Calculations on Ta(NH)I$_{2}$* → TaI$_{2}$* + NH* on the N-terminated ε-TaN(10$\bar{1}$1) surface with RPBE//rev-vdW-DF2 (remark: the saddle has no imaginary mode on a rigid slab) yield an activation barrier from the adsorbed reactant of 1.10 eV.
With r2SCAN+rVV10//rev-vdW-DF2, we obtain for the reaction Al(N(CH3)2)2(Cp)* → Al(N(CH3)2)2* + (Cp)* on Al-terminated Al3Ta(110) (remark: the same calculation in rev-vdW-DF2 missed its lab check; the barrier may be too low, as DFT didn't follow the whole path) an activation barrier from the adsorbed reactant of 1.22 eV and an energy of the transition state relative to the gas-phase reactant of -2.01 eV.
Calculations on loss of one H atom from adsorbed SiHBr$_{3}$ to the surface, forming SiBr$_{3}$* and H*, on Si-terminated TaSi$_{2}$(10$\bar{1}$2) with r2SCAN+rVV10//rev-vdW-DF2 (remark: the same calculation in rev-vdW-DF2 missed its lab check; the saddle is mainly another motion than the bond's breaking) yield an activation barrier from the adsorbed reactant of 0.06 eV and an energy of the transition state relative to the gas-phase reactant of -0.45 eV.
Calculations on the reaction C6H6* → CHCHCHCHCHCH* on Rh(111) with optB88-vdW//rev-vdW-DF2 (remark: the same calculation in rev-vdW-DF2 missed its lab check) yield an activation barrier from the adsorbed reactant of 1.52 eV and an energy of the transition state relative to the gas-phase reactant of -0.69 eV.
Calculations on N loss from adsorbed MoNBr to give MoBr* and N* on β-Mo$_{2}$N(001) with Mo/N termination with RPBE//rev-vdW-DF2 (remark: the surface itself rearranges) yield an activation barrier from the adsorbed reactant of 0.82 eV.
Calculations on Al(CH$_{3}$)$_{3}$* → Al(CH$_{3}$)$_{2}$* + CH$_{3}$* on Ru(0001) precovered with 13.8 Al atoms/nm² (lateral cell area: 1.02 nm²) with rev-vdW-DF2 (remark: this method missed its lab check on clean surfaces' barriers; an adsorbed state may be short-lived; the surface itself rearranges) yield an activation barrier from the adsorbed reactant of 0.11 eV.
With RPBE//rev-vdW-DF2, we obtain for the reaction Ru(acac)3* → Ru(acac)2* + acac* on Al-terminated RuAl(100) (acac: acetylacetonate) (remark: the path may rise further; only an estimate, as no saddle converged) an activation barrier from the adsorbed reactant of 0.76 eV and an energy of the transition state relative to the gas-phase reactant of -0.10 eV.
Calculations on the reaction CHNH* → CH* + NH* on Si-terminated hexagonal MoSi2(10-11) with RPBE//rev-vdW-DF2 (remark: the barrier may be too low, as DFT didn't follow the whole path) yield an activation barrier from the adsorbed reactant of 1.16 eV.
Calculations on Cl elimination from adsorbed cyclo[CH(SiCl$_{2}$)CHCHCHCH] to adsorbed cyclo[CH(SiCl)CHCHCHCH] plus adsorbed Cl on the Si-terminated Mo$_{3}$Si(110) surface with RPBE//rev-vdW-DF2 yield an activation barrier from the adsorbed reactant of 0.56 eV.
Calculations on SiF$_{3}$CH$_{3}$* → SiF$_{2}$CH$_{3}$* + F* on the Si-terminated C54-TiSi$_{2}$(111) surface with RPBE//rev-vdW-DF2 (remark: the reactant is unbound in this method, so this means little) yield an activation barrier from the adsorbed reactant of 1.26 eV.
With optB88-vdW//rev-vdW-DF2, we obtain for the reaction Al(N(CH3)2)2I* → Al(N(CH3)2)I* + N(CH3)2* on Al-terminated θ-CuAl2(001) (remark: the same calculation in rev-vdW-DF2 missed its lab check) an activation barrier from the adsorbed reactant of 0.90 eV and an energy of the transition state relative to the gas-phase reactant of -2.05 eV.
Calculations on the reaction Ru(acac)* → Ru* + acac* on Ru/Si-terminated CsCl-type RuSi(110) (acac: acetylacetonate) with r2SCAN+rVV10//rev-vdW-DF2 (remark: the same calculation in rev-vdW-DF2 missed its lab check) yield an activation barrier from the adsorbed reactant of 1.03 eV.
With rev-vdW-DF2, we obtain for the reaction CH3CH(CH)NCH* → CH3CHCH* + HCN* on Al/Co-terminated CoAl(110) (remark: this method missed its lab check) an activation barrier from the adsorbed reactant of 0.53 eV.
With rev-vdW-DF2, we obtain for the reaction SiCl2I* → SiCl2* + I* on Si-terminated ZrSi2(021) (axes c < a < b) (remark: this method missed its lab check) an activation barrier from the adsorbed reactant of 0.05 eV.
With RPBE//rev-vdW-DF2, we obtain for CCCC* → CCC* + C* on Si-terminated PtSi(011) (b < a < c setting) (remark: the surface itself rearranges) an activation barrier from the adsorbed reactant of 3.08 eV.
Calculations on the N-transfer step from adsorbed CH$_{3}$C(O)$_{2}$N to the Cu(111) surface, CH$_{3}$C(O)$_{2}$N* → CH$_{3}$C(O)O* + N* with RPBE//rev-vdW-DF2 yield an activation barrier from the adsorbed reactant of 0.19 eV.
With optB88-vdW//rev-vdW-DF2, we obtain for the reaction CH3N(CH2)NH2* → CH2N(CH2)NH2* + H* on Ir(111) (remark: the same calculation in rev-vdW-DF2 missed its lab check) an activation barrier from the adsorbed reactant of 0.80 eV.
Calculations on the reaction CH2C(O)O* → CH2* + CO2* on Co(0001) with RPBE//rev-vdW-DF2 yield an activation barrier from the adsorbed reactant of 0.68 eV.
With rev-vdW-DF2, we obtain for Ni(CH$_{3}$NC(CH$_{3}$)NCH$_{2}$)(Me-amd)* → Ni(Me-amd)* + CH$_{3}$NC(CH$_{3}$)NCH$_{2}$* on the Ni/Si-terminated NiSi(111) surface (Me-amd: N,N'-dimethylacetamidinate) (remark: this method missed its lab check; the barrier may be far too high, as the path may not begin at the reactant's lowest pose) an activation barrier from the adsorbed reactant of 1.06 eV.
With r2SCAN+rVV10//rev-vdW-DF2, we obtain for the reaction MoCp(CO)* → Mo(Cp)* + CO* on Mo(110) (remark: the same calculation in rev-vdW-DF2 missed its lab check; close to its periodic image, so may depend on the cell's size) an activation barrier from the adsorbed reactant of 1.15 eV.
Calculations on C$_{2}$H$_{5}$(a) → CH$_{3}$(a) + CH$_{2}$(a) on the platinum (111) surface with RPBE//rev-vdW-DF2 yield an activation barrier from the adsorbed reactant of 1.81 eV.
Calculations on the dissociation of adsorbed AlH(N(CH$_{3}$)$_{2}$) into adsorbed AlH and adsorbed N(CH$_{3}$)$_{2}$ on W(110) with optB88-vdW//rev-vdW-DF2 (remark: the same calculation in rev-vdW-DF2 missed its lab check) yield an activation barrier from the adsorbed reactant of 0.68 eV.
With optB88-vdW//rev-vdW-DF2, we obtain for the CH$_{2}$NH$_{2}$* → CH$_{2}$NH* + H* step on the Ni-terminated δ-Ni$_{2}$Si(100) slab (axes b < a < c) (remark: the same calculation in rev-vdW-DF2 missed its lab check) an activation barrier from the adsorbed reactant of 1.17 eV.
With RPBE//rev-vdW-DF2, we obtain for the reaction Al(EtCp)(CH3)* → Al(EtCp)* + CH3* on Al/Ir-terminated IrAl(110) (remark: close to its periodic image, so may depend on the cell's size; a lower path, on which other bonds change too, may exist; a much lower path may exist) an activation barrier from the adsorbed reactant of 2.21 eV.
Calculations on the reaction acac* → CH3C(O)CHC(CH2)O* + H* on Si-terminated CoSi2(111) (acac: acetylacetonate) with RPBE//rev-vdW-DF2 yield an activation barrier from the adsorbed reactant of 0.81 eV.
Calculations on loss of one H atom from adsorbed CH$_{2}$CH to the surface, forming C$_{2}$H$_{2}$* and H*, on Si-terminated NbSi$_{2}$(10$\bar{1}$2) with rev-vdW-DF2 (remark: this method missed its lab check; the barrier may be far too high, as the path may not begin at the reactant's lowest pose) yield an activation barrier from the adsorbed reactant of 0.64 eV.
Calculations on the reaction Ni(CO)4* → Ni(CO)3* + CO* on Al/Ni-terminated NiAl(110) precovered with 6.4 CO per nm² (lateral cell area: 0.94 nm²) with r2SCAN+rVV10//rev-vdW-DF2 (remark: the same calculation in rev-vdW-DF2 missed its lab check on clean surfaces' barriers) yield an activation barrier from the adsorbed reactant of 0.19 eV.
With RPBE//rev-vdW-DF2, we obtain for the dissociation of adsorbed Co(CH$_{2}$CHCH$_{2}$) into adsorbed Co(CH$_{2}$CHCH) and H on Co/Si-terminated CoSi(100) at a preadsorbed Si coverage of 15.4 nm⁻² (lateral cell area: 1.17 nm²) (remark: the surface itself rearranges; the layer rearranges into a higher form than its reference, and a lower one may exist; the barrier may be too low, as DFT didn't follow the whole path) an activation barrier from the adsorbed reactant of 1.27 eV and a reverse activation barrier from the separately adsorbed products of 1.14 eV.
With r2SCAN+rVV10//rev-vdW-DF2, we obtain for the reaction CH2CH* → CH2* + CH* on Si-terminated NiSi2(111) (remark: the same calculation in rev-vdW-DF2 missed its lab check) an activation barrier from the adsorbed reactant of 2.17 eV.
With r2SCAN+rVV10//rev-vdW-DF2, we obtain for the reaction SiCl* → Cl* + Si* on Sc/Si-terminated ScSi(010) (axes c < a < b) (remark: the same calculation in rev-vdW-DF2 missed its lab check; a bond is so stretched that an adsorbate may be little more than its pieces; the top lies below the separated reactants or products) an activation barrier from the adsorbed reactant of -0.02 eV.
Calculations on the elementary step CH$_{2}$* → CH* + H* at the Al/Rh-terminated (110) surface of RhAl with optB88-vdW//rev-vdW-DF2 (remark: the same calculation in rev-vdW-DF2 missed its lab check) yield an activation barrier from the adsorbed reactant of 0.65 eV.
With optB88-vdW//rev-vdW-DF2, we obtain for the reaction SiH2Cl* → SiHCl* + H* on Si-terminated HfSi(210) (axes b < c < a) (remark: the same calculation in rev-vdW-DF2 missed its lab check) an activation barrier from the adsorbed reactant of 0.37 eV.